DFT results

- STF-type SiO2 at 355 K and 6 bar, Cl2 alone: VASP (PBE-D3) heat of adsorption 34.6 kJ/mol, barrier through the crystal 2.29 RT, log10 of the Henry constant in mmol/(g bar) 1.48